Calculated properties

Task: estimate the r2SCAN result for Mg-site Mn in La1 Mg4 Zn8 (No. 12) (substitution level 1/8).
Answer: substitution energy 0.2 eV